Calculated properties

[DFT-r2SCAN] thiospinel ZnCo2S4: theoretical band-gap energy = 1.0 eV
[DFT-r2SCAN] Hf3Ti3BTe2 (P-62m) (remark: the magnetic order is undecided): net spin moment = 0.1 Bohr magnetons per atom
[r2SCAN+D4] GeTaF9 (R-3): heat of formation = -3.0 eV/atom
[DFT-r2SCAN] GaBF4 (P213): average volume per atom = 15 Å³/atom
[DFT-r2SCAN] AgNb3Se6 (Cmc21) (remark: the magnetic order is undecided): largest local moment = 0.29 μB, magnetization = 0.00 T, modulus of the electron spin polarization P(EF) = 0.00 %, energy of the lowest non-ferromagnetic order relative to the ferromagnetic state = -5 meV per magnetic atom
[DFT-r2SCAN] Ti7MoN8 (P-43m), neutral missing N atom, N-rich chemical potentials: energy of formation = 0.8 eV
[DFT-r2SCAN] TiNi8Zn3 (Pmma): heat of formation = -0.2 eV/atom
[PBE0] Li2Ca11Mg21Ge2O36 (P3m1): crystal density = 3.61 g/cc, signed distance to the hull of all other phases (positive above) = 135 meV per atom